DFT results

r²SCAN with semicore states predicts that a Zn atom (bonded to 4 O at 1.94 to 2.15 Å) in amorphous InGaZnO4 (cooled at 3 K/ps) (defect-free, quenched sample 8) (remark: such values missed their lab check; a learned potential made the glass) has a QCC C_Q for Zn-67 of 35.5 MHz.
r²SCAN with semicore states predicts that a Zn atom (bonded to 4 O at 1.91 to 2.09 Å) in amorphous mixed oxide of indium, gallium and zinc in the atomic proportions 2:2:1 (quenched sample no. 3, free of defects) (remark: such values missed their lab check; a learned potential made the glass) has a QCC C_Q for Zn-67 of 29.5 MHz.
LAK on r²SCAN geometries gives a Zn atom (bonded to 4 O; 2.47 Å from the defect) at an O vacancy holding two H (charge +2; as one H on metal and a hydroxyl; the missing O was bonded to 1 Ga and 3 Zn; nearest metals Ga at 1.8 Å, Zn at 2.1 Å, Zn at 2.3 Å, Zn at 2.8 Å and Zn at 3.3 Å) in amorphous mixed oxide of indium, gallium and zinc in the atomic proportions 1:3:6 (remark: such values missed their lab check; a learned potential made the glass; the structure isn't a minimum in HSE06) a QCC C_Q for Zn-67 of -28.7 MHz.
r²SCAN predicts that a Zn atom (bonded to 4 O at 1.93 to 2.09 Å) in amorphous mixed oxide of indium, gallium and zinc in the atomic proportions 2:1:1 (quenched sample no. 2, free of defects) (remark: such values missed their lab check; a learned potential made the glass) has a QCC C_Q for Zn-67 of 15.9 MHz and a quadrupolar asymmetry of 0.16.
HSE06 on r²SCAN geometries gives a Zn atom (bonded to 3 O; to 4 O without the defect; 3.78 Å from the defect) at interstitial H (charge -1; as a hydroxyl; nearest metals Ga at 2.3 Å, Zn at 2.4 Å, Zn at 2.5 Å, Ga at 2.6 Å and In at 2.8 Å) in amorphous In-Ga-Zn oxide (In:Ga:Zn = 1:1:2) (remark: such values missed their lab check; a learned potential made the glass; metals trap two of the electrons, and in HSE06 such forms are almost never as stable as charge +1; includes a lasting rearrangement of the glass; the sign means little, as η is near 1) a QCC C_Q for Zn-67 of -12.2 MHz.
LAK on r²SCAN geometries gives a Zn atom (bonded to 4 O; 3.87 Å from the defect) at an O vacancy holding two H (charge +2; as one H on metal and a hydroxyl; the missing O was bonded to 2 In and 2 Zn; nearest metals Zn at 1.9 Å, In at 2.0 Å, In at 2.3 Å, Zn at 3.0 Å and Zn at 3.5 Å) in amorphous indium zinc oxide with an atomic In:Zn ratio of 1:2 (remark: such values missed their lab check; a learned potential made the glass) a QCC C_Q for Zn-67 of -7.0 MHz.
r²SCAN gives a Zn atom (bonded to 4 O; 3.64 Å from the defect) at an O vacancy (charge 0; the missing O was bonded to 2 In and 2 Zn; nearest metals In at 1.4 Å, Zn at 2.1 Å, In at 2.7 Å, Zn at 3.2 Å and Zn at 3.3 Å) in amorphous indium zinc oxide with an atomic In:Zn ratio of 1:3 (remark: such values missed their lab check; a learned potential made the glass; includes a lasting rearrangement of the glass) a QCC C_Q for Zn-67 of -24.8 MHz and a quadrupolar asymmetry of 0.11.
r²SCAN predicts that a Zn atom (bonded to 3 O; to 4 O without the defect; 3.81 Å from the defect) at an O vacancy holding one H (charge +1; as H on metal; the missing O was bonded to 1 In and 2 Zn; nearest metals Zn at 1.8 Å, In at 2.0 Å, Zn at 3.0 Å, Zn at 3.1 Å and Ga at 3.1 Å) in amorphous mixed oxide of indium, gallium and zinc in the atomic proportions 1:1:4 (remark: such values missed their lab check; a learned potential made the glass) has a QCC C_Q for Zn-67 of 53.7 MHz and a quadrupolar asymmetry of 0.40.
r²SCAN gives a Zn atom (bonded to 4 O; 2.41 Å from the defect) at an O vacancy holding two H (charge +2; as one H on metal and a hydroxyl; the missing O was bonded to 3 In; nearest metals In at 2.1 Å, In at 2.2 Å, In at 2.9 Å, Zn at 3.5 Å and In at 3.6 Å) in amorphous indium zinc oxide with an atomic In:Zn ratio of 1:5 (remark: such values missed their lab check; a learned potential made the glass) a QCC C_Q for Zn-67 of -16.1 MHz and a quadrupolar asymmetry of 0.78.
LAK on r²SCAN geometries gives a Zn atom (bonded to 4 O at 1.84 to 2.12 Å) in amorphous mixed oxide of indium, gallium and zinc in the atomic proportions 1:3:2 (quenched sample no. 7, free of defects) (remark: such values missed their lab check; a learned potential made the glass) a QCC C_Q for Zn-67 of -34.1 MHz.
LAK on r²SCAN geometries predicts that a Zn atom (bonded to 4 O; to 5 O without the defect; 3.64 Å from the defect) at an O vacancy holding two H (charge 0; as two H on metals; the missing O was bonded to 2 In and 1 Ga; nearest metals Ga at 1.8 Å, In at 2.1 Å, Zn at 3.0 Å, In at 3.2 Å and Zn at 3.4 Å) in amorphous mixed oxide of indium, gallium and zinc in the atomic proportions 5:1:6 (remark: such values missed their lab check; a learned potential made the glass; includes a lasting rearrangement of the glass) has a QCC C_Q for Zn-67 of 19.0 MHz.
HSE06 on r²SCAN geometries gives a Zn atom (bonded to 4 O; 2.73 Å from the defect) at an O vacancy (charge +2; the missing O was bonded to 1 Ga and 3 Zn; nearest metals Ga at 1.8 Å, Zn at 2.0 Å, Zn at 2.2 Å, Zn at 2.7 Å and In at 3.6 Å) in amorphous mixed oxide of indium, gallium and zinc in the atomic proportions 2:1:2 (remark: such values missed their lab check; a learned potential made the glass) a QCC C_Q for Zn-67 of -21.8 MHz.
LAK on r²SCAN geometries predicts that a Zn atom (bonded to 5 O; 3.81 Å from the defect) at interstitial H (charge -1; as H on metal; nearest metals Ga at 1.6 Å, Zn at 2.0 Å, Zn at 2.8 Å, Zn at 2.9 Å and Zn at 3.1 Å) in amorphous gallium zinc oxide with an atomic Ga:Zn ratio of 1:5 (remark: such values missed their lab check; a learned potential made the glass; usually not the lowest form at this charge; includes a lasting rearrangement of the glass) has a QCC C_Q for Zn-67 of 18.4 MHz.
LAK on r²SCAN geometries gives a Zn atom (bonded to 4 O; 3.53 Å from the defect) at an O vacancy holding one H (charge +1; as H on metal; the missing O was bonded to 1 Ga and 2 Zn; nearest metals Ga at 1.9 Å, Zn at 2.0 Å, Zn at 2.3 Å, In at 3.0 Å and Ga at 3.4 Å) in amorphous mixed oxide of indium, gallium and zinc in the atomic proportions 5:1:3 (remark: such values missed their lab check; a learned potential made the glass) a QCC C_Q for Zn-67 of 41.0 MHz.
HSE06 on r²SCAN geometries predicts that a Zn atom (bonded to 3 O and 1 H; to 4 O without the defect; 1.70 Å from the defect) at an O vacancy holding one H (charge -1; as H on metal; the missing O was bonded to 2 Ga and 2 Zn; nearest metals Zn at 1.9 Å, Ga at 2.1 Å, Ga at 2.1 Å, Zn at 2.2 Å and Zn at 3.2 Å) in amorphous Ga-Zn oxide (Ga:Zn = 1:1) (remark: such values missed their lab check; a learned potential made the glass; metals trap two of the electrons, and in HSE06 such forms are almost never as stable as charge +1; the sign means little, as η is near 1) has a QCC C_Q for Zn-67 of 13.8 MHz.
r²SCAN gives a Zn atom (bonded to 4 O; 3.74 Å from the defect) at an O vacancy (charge +2; the missing O was bonded to 1 In and 3 Zn; nearest metals Zn at 1.9 Å, In at 2.1 Å, Zn at 2.2 Å, Zn at 3.1 Å and Zn at 3.2 Å) in amorphous In-Zn oxide (In:Zn = 1:1) (remark: such values missed their lab check; a learned potential made the glass) a QCC C_Q for Zn-67 of -15.1 MHz and a quadrupolar asymmetry of 0.88.
LAK on r²SCAN geometries gives a Zn atom (bonded to 4 O; 3.47 Å from the defect) at an O vacancy holding one H (charge -1; as H on metal; the missing O was bonded to 2 In and 1 Ga; nearest metals In at 1.9 Å, In at 2.1 Å, Ga at 2.9 Å, In at 3.1 Å and Ga at 3.2 Å) in amorphous mixed oxide of indium, gallium and zinc in the atomic proportions 4:2:3 (remark: such values missed their lab check; a learned potential made the glass; it may ionize in a larger cell; metals trap two of the electrons, and in HSE06 such forms are almost never as stable as charge +1; includes a lasting rearrangement of the glass) a QCC C_Q for Zn-67 of -17.0 MHz.